Computed values

| compound | symmetry | case | functional | remark | result |
|---|---|---|---|---|---|
| AlHfZn | I4mm, #107 | - | r²SCAN+rVV10 | - | enthalpy of formation -0.24 eV atom⁻¹ |
| IrCuAl2 | Cmme, #67 | - | PBEsol | - | volume 13.2 A^3/atom |
| LiSO3F | C2/m, #12 | - | rVV10 | without LO-TO splitting | highest Γ-point phonon frequency 1263 cm-1 |
| KAgAl2S4 | I-42m, #121 | - | PBEsol | - | m_e* 0.27 mₑ |
| CaScAu2Ga2 | P-3m1, #164 | - | LDA | - | density of states within about 0.2 eV of the Fermi energy 0.395 states/eV per atom |
| HfNbO4 | I-4m2, #119 | at p = 16 GPa | r2SCAN | - | relative volume change -10.82 % |
| CsHgBiF6 | P312, #149 | - | PBEsol | doubtful | harmonic average of the effective mass of holes over crystal directions 5.155 mₑ |
| GaBrI2 | P-1, #2 | at p = 8 GPa | r²SCAN+D3(BJ) | - | volume 27.9 A^3/atom |
| ZnSnP2 | P-4m2 | -0.8% biaxial strain in the (001) plane | SCAN | - | volume 22.3 A^3/atom |
| KAlO2 | C2, #5 | - | DSH | - | calculated bandgap energy 8.05 eV |
| Cd3Mn3Se4Te2 | P3m1, #156 | - | HSE06 | not the ground state | calculated bandgap energy 0.76 eV |
| MgHgS2 | R-3m, #166 | under biaxial strain of +1% in the (0001) plane | r2SCAN | without LO-TO splitting | highest Γ-point phonon frequency 387 cm-1 |